DFT results

[r2SCAN+rVV10] SrInP (strontium indium phosphide) (Pnma, No. 62): ΔH_f = -0.91 eV atom⁻¹
[DFT (r2SCAN)] intermetallic Mg2VNi3Bi3 (Cc, No. 9): ΔH_f = -0.15 eV atom⁻¹
[DFT (r2SCAN)] SrEu(OH)2I2 (Cm): ΔH_f = -2.01 eV atom⁻¹
[r2SCAN+U] MgCr2O2(PO4)2 (Fddd, No. 70): ΔH_f = -2.37 eV atom⁻¹
[r2SCAN+rVV10] CsPd2S3 (R-3m): ΔH_f = -0.75 eV atom⁻¹
[DFT (r2SCAN)] intermetallic La2PtCu3Ga4 (P-4m2, No. 115): ΔH_f = -0.62 eV atom⁻¹
[DFT (r2SCAN)] intermetallic CrMn2Co (Fm-3m, No. 225): ΔH_f = -0.17 eV atom⁻¹
[r2SCAN+rVV10] Tl2PtAs2S6 (P-3, No. 147): ΔH_f = -0.35 eV atom⁻¹
[r2SCAN+rVV10] CsRb2PuCl5 (Immm): ΔH_f = -2.25 eV atom⁻¹
[DFT (r2SCAN)] Prussian blue analogue CsMnCr(CN)6: ΔH_f = -0.05 eV atom⁻¹
[r2SCAN+rVV10] K4La3NpS8 (potassium lanthanum neptunium sulfide) (R-3m, No. 166): ΔH_f = -2.14 eV atom⁻¹
[DFT (r2SCAN)] intermetallic Fe2Pd3Pt2 (C2/m, No. 12): ΔH_f = -0.22 eV atom⁻¹
[DFT (r2SCAN)] intermetallic Mn2PdPt9 (P4/mmm, No. 123): ΔH_f = -0.36 eV atom⁻¹
[DFT (r2SCAN)] Li8OsO6 (lithium osmium oxide) (P-1, No. 2): ΔH_f = -1.83 eV atom⁻¹
[DFT (r2SCAN)] intermetallic YPtGa2Al4 (P4/mmm, No. 123): ΔH_f = -0.71 eV atom⁻¹
[DFT (r2SCAN)] intermetallic Y4PdCu3 (Pmm2, No. 25): ΔH_f = -0.41 eV atom⁻¹
[r2SCAN+rVV10] C8H8Cl2N4Zn (Ccce, No. 68): ΔH_f = -0.17 eV atom⁻¹
[DFT (r2SCAN)] FeRuRh6 (P4/mmm): ΔH_f = -0.05 eV atom⁻¹
[DFT (r2SCAN)] intermetallic Nb2Co2GaBi (I-42d, No. 122): ΔH_f = -0.17 eV atom⁻¹
[DFT (r2SCAN)] Sc2MgAg3 (P-3m1): ΔH_f = -0.26 eV atom⁻¹
[DFT (r2SCAN)] HfPd6Cu2 (C2/m): ΔH_f = -0.39 eV atom⁻¹
[r2SCAN+rVV10] CsK2Ag2Cl7 (cesium potassium silver chloride) (I4/mmm, No. 139): ΔH_f = -1.51 eV atom⁻¹
[DFT (r2SCAN)] intermetallic Zn6InGa2 (P4/mmm, No. 123): ΔH_f = 0.06 eV atom⁻¹
[DFT (r2SCAN)] Sr3CaIr2O9 (strontium calcium iridium oxide) (P21/c, No. 14): ΔH_f = -2.19 eV atom⁻¹
[r2SCAN+U] Rb2Cr2O(AsO4)2 (Pnma, No. 62): ΔH_f = -1.99 eV atom⁻¹
[DFT (r2SCAN)] Ca3Pt2Si4 (calcium platinum silicide) (C2/m, No. 12): ΔH_f = -0.84 eV atom⁻¹
[DFT (r2SCAN)] PmBiO4 (promethium bismuth oxide) (C2/c, No. 15): ΔH_f = -2.15 eV atom⁻¹
[DFT (r2SCAN)] intermetallic BaSrCu2Sn4 (Amm2, No. 38): ΔH_f = -0.48 eV atom⁻¹
[DFT (r2SCAN)] YbNi4Tl (F-43m): ΔH_f = -0.18 eV atom⁻¹
[DFT (r2SCAN)] intermetallic Ca2Au15In2 (R-3m, No. 166): ΔH_f = -0.30 eV atom⁻¹
[DFT (r2SCAN)] CaCr2P2 (I4/mmm): ΔH_f = -0.77 eV atom⁻¹
[DFT (r2SCAN)] intermetallic Au5In4Sn (I4/m, No. 87): ΔH_f = -0.19 eV atom⁻¹